DFT results

According to r2SCAN meta-GGA, In3Al2Sb5 [C2/m] has a mass density of 6.352 g/cm³, an average nearest-neighbour interatomic distance of 2.911 Å, a lattice parameter a of 13.92 Å, a unit-cell edge length b of 4.183 Å, a c of 10.44 Å and a lattice parameter β (conventional cell) of 120.0 °.